DFT results

Compound	Method	Remark	Harmonic free energy of adsorption at 10 Pa (200 °C) [eV]	Harmonic free energy of adsorption at 10 Pa (300 °C) [eV]	Harmonic free energy of adsorption at 10 Pa (400 °C) [eV]
cyclo[CH2CH2CH2CH2CH2] adsorbed on Mo(110)	r2SCAN+rVV10//rev-vdW-DF2	the same calculation in rev-vdW-DF2 missed its lab check on binding energies	0.47	0.71	0.94
Cl(ads) on tetragonal MoSi₂(112), Si-terminated	RPBE//rev-vdW-DF2	the same calculation in rev-vdW-DF2 missed its lab check on binding energies	-2.48	-2.27	-2.07